| Formula | Case | Method | Remark | Adsorption energy before reaction (negative if bound) [eV] | ΔE_rxn (separated reactants → separated products) [eV] | Reaction energy before product desorption, relative to the separated reactants [eV] | Desorption energy of the volatile product [eV] |
|---|---|---|---|---|---|---|---|
| (101) surface of α-cristobalite SiO2 with 4.9 F/nm² | ligand transfer F* + SnCl4 → Cl* + SnFCl3, which hands Cl to a top Si atom (originally bonded to 3 O and 1 F), lateral cell area of 1.63 nm² | r2SCAN+rVV10 | not checked against measurements | -0.39 | 0.86 | 0.39 | 0.47 |